Computed values

Boltzmann equation in r²SCAN predicts that BaW2O4(AsO4)2 [P21/c] has an off-diagonal share of the lattice thermal conductivity at 300 K from r2SCAN Boltzmann transport of 12.31 %, a highest-to-lowest directional ratio of lattice thermal conductivity κ_l at 300 K obtained by solving the BTE with r2SCAN force constants of 2.11, a 300 K lattice thermal conductivity (LTC) in the lowest-κ direction from r2SCAN Boltzmann transport calculations of 1.59 W m⁻¹ K⁻¹, an average relative linewidth ⟨Γ/ω⟩ at 300 K from the r2SCAN phonon Boltzmann equation of 1.98 % and an average lattice thermal conductivity at 300 K (r2SCAN) of 2.27 W m⁻¹ K⁻¹.